formula  system  method  remark  result
bare TiN(100)  O atom (bonded to N, and to Ti of the surface) of intact adsorbed N2O, coverage 0.86 per nm²  PBEsol ΔSCF on r2SCAN+rVV10 geometries  its lab check passed, but had no case like this; at best metastable, as a reacted form is lower  O 1s core-electron binding energy (CEBE) from EF on a scale anchored to one measured line 531.57 eV
amorphous SiO2 with 4.1 OH per nm²  surface O atom (bonded to Si, and to Si of the adsorbate; accepting an H bond from O; 0.4 Å below the adsorbate-free surface's top heavy atom) beside the adsorbed product of the step O-H* + SiPh(OMe)3 → O-SiPh(OMe)2* + MeOH, coverage 0.69 per nm²  HSE06 ΔSCF on r2SCAN+rVV10 geometries  its lab check passed, but had no case like this; one small patch, and a learned potential made the glass; the surface is metastable, as it has a lower form; the product may have lower forms  O 1s binding energy (referenced to the vacuum level of the adsorbate-free surface, calibrated to one measured line) 538.26 eV; O 1s core-level shift with respect to the substrate line 0.09 eV
amorphous HfO2 with 6.7 OH per nm²  O atom (bonded to H and C; donating an H bond to O) of intact adsorbed HCOOH, coverage 0.84 per nm²  PBEsol ΔSCF on r2SCAN+rVV10 geometries  its lab check passed, but had no case like this; one small patch, and a learned potential made the glass; at best metastable, as a reacted form is lower  O 1s binding energy (referenced to the vacuum level of the adsorbate-free surface, calibrated to one measured line) 538.23 eV; O 1s core-level shift with respect to the substrate line 3.72 eV
(OH + H)/Si(100)-(2×1) (one pair per dimer, all OH on one side of the row)  O atom (in CO; bonded to C) of reacted CO (inserted into a surface Si-Si bond), coverage 0.85 per nm²  r2SCAN ΔSCF on r2SCAN+rVV10 geometries  other products may be lower; less sure, as electrons probably drifted into a level that the hole pulls down  O 1s binding energy (referenced to the vacuum level of the adsorbate-free surface, calibrated to one measured line) 535.34 eV